* Nb3Ru [Immm]: HISS (remark: doubtful: it includes the strain energy of another functional's geometry) structural energy difference relative to the P4/mmm form 15.09 meV per atom
* Sr2SSe [R-3m]: r2SCAN-L structural energy difference relative to the P4/mmm form -8.50 meV per atom
* SrCaTe2 [R-3m]: AM05 (remark: doubtful: it includes the strain energy of another functional's geometry) structural energy difference relative to the P4/mmm form -14.41 meV per atom
* RhPt [R-3m]: OFR2 (remark: doubtful) structural energy difference relative to the P4/mmm form 9.82 meV per atom